Simulation summary

- K$_{4}$Zn$_{3}$SnF$_{12}$ in #229: DFT-HSE06 calculated fundamental gap including spin–orbit effects 4.51 eV
- Ag2In8Sn in P-1: DFT-r2SCAN calculated fundamental gap including spin–orbit effects 0.00 eV
- YbNi$_{2}$Zn$_{3}$ in #191: DFT-r2SCAN calculated fundamental gap including spin–orbit effects 0.00 eV
- Y$_{6}$P$_{2}$TeSe$_{3}$ in #12: DFT-r2SCAN calculated fundamental gap including spin–orbit effects 0.00 eV
- Sr$_{3}$Au$_{4}$Al$_{4}$ in #71: DFT-r2SCAN calculated fundamental gap including spin–orbit effects 0.00 eV
- Sr$_{8}$Rh$_{3}$TaO$_{16}$ in #82: DFT-r2SCAN calculated fundamental gap including spin–orbit effects 0.00 eV
- LaTiSb$_{3}$ in #57: r²SCAN+rVV10 calculated fundamental gap including spin–orbit effects 0.00 eV
- K3AgTe4 in Immm: DFT-HSE06 calculated fundamental gap including spin–orbit effects 0.00 eV